Computed values

* Zr3Te4 [P63/m]: r2SCAN+rVV10 majority-minus-minority spin polarisation of the current 0.0 %, Fermi velocity (RMS average) 3.42 10⁵ m/s, smallest unscreened plasma frequency for any polarisation direction 1.36 eV, bulk resistivity times mean free path, ρ0λ 64.0 10⁻¹⁶ Ω m², product of bulk resistivity and mean free path along the most favourable axis 56.0 10⁻¹⁶ Ω m², ρλ figure of merit along the least favorable axis 89.5 10⁻¹⁶ Ω m²
* orthorhombic KSr2Ni3N3 [Pmmm]: r2SCAN majority-minus-minority spin polarisation of the current 0.0 %, plasma frequency spread Δωp (max − min) 7.12 eV
* orthorhombic LaMg2NiIn2 [Cmcm]: r2SCAN majority-minus-minority spin polarisation of the current 0.0 %, smallest unscreened plasma frequency for any polarisation direction 2.91 eV, max. eigenvalue of the ωp tensor 4.83 eV, bulk resistivity times mean free path, ρ0λ 18.1 10⁻¹⁶ Ω m², product of bulk resistivity and mean free path along the most favourable axis 10.9 10⁻¹⁶ Ω m², ρλ figure of merit along the least favorable axis 31.0 10⁻¹⁶ Ω m²
* Cs3Cd4As4 [Pmm2]: r2SCAN majority-minus-minority spin polarisation of the current 0.0 %, smallest unscreened plasma frequency for any polarisation direction 0.42 eV, max. eigenvalue of the ωp tensor 2.42 eV, bulk resistivity times mean free path, ρ0λ 52.7 10⁻¹⁶ Ω m², product of bulk resistivity and mean free path along the most favourable axis 35.7 10⁻¹⁶ Ω m², Fermi velocity (RMS average) 4.00 10⁵ m/s
* orthorhombic Ho3Ru2Ge3 [Cmcm]: r2SCAN+rVV10 majority-minus-minority spin polarisation of the current 0.0 %, Fermi velocity (RMS average) 3.07 10⁵ m/s, smallest unscreened plasma frequency for any polarisation direction 1.84 eV, bulk resistivity times mean free path, ρ0λ 32.9 10⁻¹⁶ Ω m², product of bulk resistivity and mean free path along the most favourable axis 22.1 10⁻¹⁶ Ω m², ρλ figure of merit along the least favorable axis 44.5 10⁻¹⁶ Ω m²
* NbV2 [Fd-3m]: PBE majority-minus-minority spin polarisation of the current 0.0 %
* hexagonal Rh3InPb2 [P-6m2]: PBEsol majority-minus-minority spin polarisation of the current 0.0 %, plasma frequency spread Δωp (max − min) 4.16 eV
* La5Ge3 [P63/mcm]: r2SCAN majority-minus-minority spin polarisation of the current 6 %, smallest unscreened plasma frequency for any polarisation direction 1.64 eV, max. eigenvalue of the ωp tensor 1.87 eV, bulk resistivity times mean free path, ρ0λ 41.7 10⁻¹⁶ Ω m², product of bulk resistivity and mean free path along the most favourable axis 34.1 10⁻¹⁶ Ω m², ρλ figure of merit along the least favorable axis 47.0 10⁻¹⁶ Ω m²
* CaZn2 [P6/mmm]: r2SCAN majority-minus-minority spin polarisation of the current 0.0 %
* tetragonal PdGa5 [I4/mcm]: r2SCAN+rVV10 majority-minus-minority spin polarisation of the current 0.0 %, Fermi velocity (RMS average) 9.22 10⁵ m/s, smallest unscreened plasma frequency for any polarisation direction 3.87 eV, bulk resistivity times mean free path, ρ0λ 18.9 10⁻¹⁶ Ω m², product of bulk resistivity and mean free path along the most favourable axis 11.3 10⁻¹⁶ Ω m², ρλ figure of merit along the least favorable axis 28.7 10⁻¹⁶ Ω m²
* PbTaSe2 [P-6m2]: r2SCAN+rVV10 majority-minus-minority spin polarisation of the current 0.0 %, Fermi velocity (RMS average) 6.22 10⁵ m/s, smallest unscreened plasma frequency for any polarisation direction 2.50 eV, bulk resistivity times mean free path, ρ0λ 19.8 10⁻¹⁶ Ω m², product of bulk resistivity and mean free path along the most favourable axis 15.0 10⁻¹⁶ Ω m², ρλ figure of merit along the least favorable axis 54.0 10⁻¹⁶ Ω m²
* Hf3HgN [Cmcm]: r2SCAN+rVV10 majority-minus-minority spin polarisation of the current 0.0 %, Fermi velocity (RMS average) 4.25 10⁵ m/s, smallest unscreened plasma frequency for any polarisation direction 2.47 eV, bulk resistivity times mean free path, ρ0λ 16.0 10⁻¹⁶ Ω m², product of bulk resistivity and mean free path along the most favourable axis 9.1 10⁻¹⁶ Ω m², ρλ figure of merit along the least favorable axis 34.9 10⁻¹⁶ Ω m²
* rhombohedral Ca3Hg4Te [R-3m]: r2SCAN majority-minus-minority spin polarisation of the current 0.0 %, smallest unscreened plasma frequency for any polarisation direction 0.52 eV, max. eigenvalue of the ωp tensor 3.89 eV, bulk resistivity times mean free path, ρ0λ 34.9 10⁻¹⁶ Ω m², product of bulk resistivity and mean free path along the most favourable axis 23.8 10⁻¹⁶ Ω m², ρλ figure of merit along the least favorable axis 543.5 10⁻¹⁶ Ω m²
* SbTe2 [P-3m1]: r2SCAN majority-minus-minority spin polarisation of the current 0.0 %, smallest unscreened plasma frequency for any polarisation direction 3.88 eV, max. eigenvalue of the ωp tensor 4.67 eV, bulk resistivity times mean free path, ρ0λ 18.9 10⁻¹⁶ Ω m², product of bulk resistivity and mean free path along the most favourable axis 17.4 10⁻¹⁶ Ω m², ρλ figure of merit along the least favorable axis 22.8 10⁻¹⁶ Ω m²
* hexagonal ZrNiP [P63/mmc]: r2SCAN majority-minus-minority spin polarisation of the current 0.0 %
* monoclinic Pd3Bi2S2 [C2/m]: r2SCAN majority-minus-minority spin polarisation of the current 0.0 %, smallest unscreened plasma frequency for any polarisation direction 2.81 eV, max. eigenvalue of the ωp tensor 4.10 eV, bulk resistivity times mean free path, ρ0λ 24.9 10⁻¹⁶ Ω m², product of bulk resistivity and mean free path along the most favourable axis 19.3 10⁻¹⁶ Ω m², ρλ figure of merit along the least favorable axis 39.2 10⁻¹⁶ Ω m²
* NiPtTe2 [R3m]: r2SCAN+rVV10 majority-minus-minority spin polarisation of the current 0.0 %, Fermi velocity (RMS average) 7.43 10⁵ m/s, smallest unscreened plasma frequency for any polarisation direction 4.47 eV, bulk resistivity times mean free path, ρ0λ 11.6 10⁻¹⁶ Ω m², product of bulk resistivity and mean free path along the most favourable axis 9.8 10⁻¹⁶ Ω m², ρλ figure of merit along the least favorable axis 18.7 10⁻¹⁶ Ω m²
* hexagonal HfCuSn [P63mc]: r2SCAN majority-minus-minority spin polarisation of the current 0.0 %
* tetragonal K2PdH5 [P4/mmm]: r2SCAN+rVV10 majority-minus-minority spin polarisation of the current 0.0 %, Fermi velocity (RMS average) 7.84 10⁵ m/s, smallest unscreened plasma frequency for any polarisation direction 1.02 eV, bulk resistivity times mean free path, ρ0λ 48.9 10⁻¹⁶ Ω m², product of bulk resistivity and mean free path along the most favourable axis 20.7 10⁻¹⁶ Ω m², ρλ figure of merit along the least favorable axis 152.6 10⁻¹⁶ Ω m²
* orthorhombic MgNiGa2 [Cmcm]: r2SCAN majority-minus-minority spin polarisation of the current 0.0 %, smallest unscreened plasma frequency for any polarisation direction 4.50 eV, max. eigenvalue of the ωp tensor 6.54 eV, bulk resistivity times mean free path, ρ0λ 11.8 10⁻¹⁶ Ω m², product of bulk resistivity and mean free path along the most favourable axis 9.8 10⁻¹⁶ Ω m², ρλ figure of merit along the least favorable axis 18.2 10⁻¹⁶ Ω m²
* orthorhombic PrMoC2 [Pnma]: r2SCAN majority-minus-minority spin polarisation of the current 0.0 %, smallest unscreened plasma frequency for any polarisation direction 2.62 eV, max. eigenvalue of the ωp tensor 2.81 eV, bulk resistivity times mean free path, ρ0λ 28.1 10⁻¹⁶ Ω m², product of bulk resistivity and mean free path along the most favourable axis 26.0 10⁻¹⁶ Ω m², ρλ figure of merit along the least favorable axis 30.8 10⁻¹⁶ Ω m²
* monoclinic TaSe3 [P21/m]: r2SCAN+rVV10 majority-minus-minority spin polarisation of the current 0.0 %, Fermi velocity (RMS average) 2.42 10⁵ m/s, smallest unscreened plasma frequency for any polarisation direction 0.65 eV, bulk resistivity times mean free path, ρ0λ 115.9 10⁻¹⁶ Ω m², product of bulk resistivity and mean free path along the most favourable axis 63.6 10⁻¹⁶ Ω m², ρλ figure of merit along the least favorable axis 225.0 10⁻¹⁶ Ω m²
* hexagonal Sr2PtGaGe2 [P-6m2]: PBEsol majority-minus-minority spin polarisation of the current 0.0 %, plasma frequency spread Δωp (max − min) 3.45 eV
* Nb2CuC MAX phase: r2SCAN majority-minus-minority spin polarisation of the current 0.0 %, smallest unscreened plasma frequency for any polarisation direction 3.85 eV, max. eigenvalue of the ωp tensor 5.11 eV, bulk resistivity times mean free path, ρ0λ 11.1 10⁻¹⁶ Ω m², product of bulk resistivity and mean free path along the most favourable axis 8.9 10⁻¹⁶ Ω m², ρλ figure of merit along the least favorable axis 12.6 10⁻¹⁶ Ω m²
* monoclinic Ti4Pd3Si4 [Pm]: r2SCAN majority-minus-minority spin polarisation of the current 0.0 %, smallest unscreened plasma frequency for any polarisation direction 1.13 eV, max. eigenvalue of the ωp tensor 1.33 eV, bulk resistivity times mean free path, ρ0λ 54.8 10⁻¹⁶ Ω m², product of bulk resistivity and mean free path along the most favourable axis 49.8 10⁻¹⁶ Ω m², ρλ figure of merit along the least favorable axis 62.9 10⁻¹⁶ Ω m²
* hexagonal Pr2PtSi3 [P6/mmm]: r2SCAN+rVV10 majority-minus-minority spin polarisation of the current 0.0 %, Fermi velocity (RMS average) 4.69 10⁵ m/s, smallest unscreened plasma frequency for any polarisation direction 3.36 eV, bulk resistivity times mean free path, ρ0λ 21.2 10⁻¹⁶ Ω m², product of bulk resistivity and mean free path along the most favourable axis 19.4 10⁻¹⁶ Ω m², ρλ figure of merit along the least favorable axis 22.2 10⁻¹⁶ Ω m²
* rhombohedral MgHf4Se8 [R-3m]: r2SCAN majority-minus-minority spin polarisation of the current 0.0 %, smallest unscreened plasma frequency for any polarisation direction 1.66 eV, max. eigenvalue of the ωp tensor 3.58 eV, bulk resistivity times mean free path, ρ0λ 27.2 10⁻¹⁶ Ω m², product of bulk resistivity and mean free path along the most favourable axis 20.2 10⁻¹⁶ Ω m², ρλ figure of merit along the least favorable axis 88.9 10⁻¹⁶ Ω m²
* hexagonal KZrS2 [P63/mmc]: r2SCAN majority-minus-minority spin polarisation of the current 0.0 %, smallest unscreened plasma frequency for any polarisation direction 1.04 eV, max. eigenvalue of the ωp tensor 4.38 eV, bulk resistivity times mean free path, ρ0λ 20.1 10⁻¹⁶ Ω m², product of bulk resistivity and mean free path along the most favourable axis 13.8 10⁻¹⁶ Ω m², ρλ figure of merit along the least favorable axis 234.8 10⁻¹⁶ Ω m²
* trigonal Zr7P6Te2 [P-3m1]: r2SCAN+rVV10 majority-minus-minority spin polarisation of the current 0.0 %, Fermi velocity (RMS average) 4.71 10⁵ m/s, smallest unscreened plasma frequency for any polarisation direction 1.32 eV, bulk resistivity times mean free path, ρ0λ 21.5 10⁻¹⁶ Ω m², product of bulk resistivity and mean free path along the most favourable axis 15.3 10⁻¹⁶ Ω m², ρλ figure of merit along the least favorable axis 114.4 10⁻¹⁶ Ω m²
* orthorhombic SrPb2AuO6 [Cmmm]: r2SCAN majority-minus-minority spin polarisation of the current 0.0 %
* hexagonal RaMo3Te3 [P63/m]: r2SCAN+rVV10 majority-minus-minority spin polarisation of the current 0.0 %, Fermi velocity (RMS average) 3.27 10⁵ m/s, smallest unscreened plasma frequency for any polarisation direction 0.66 eV, bulk resistivity times mean free path, ρ0λ 41.1 10⁻¹⁶ Ω m², product of bulk resistivity and mean free path along the most favourable axis 16.6 10⁻¹⁶ Ω m², ρλ figure of merit along the least favorable axis 154.5 10⁻¹⁶ Ω m²
* LuTe [P-6m2]: r2SCAN+rVV10 majority-minus-minority spin polarisation of the current 3 %, Fermi velocity (RMS average) 4.92 10⁵ m/s, smallest unscreened plasma frequency for any polarisation direction 2.83 eV, bulk resistivity times mean free path, ρ0λ 30.6 10⁻¹⁶ Ω m², product of bulk resistivity and mean free path along the most favourable axis 25.4 10⁻¹⁶ Ω m², ρλ figure of merit along the least favorable axis 34.1 10⁻¹⁶ Ω m²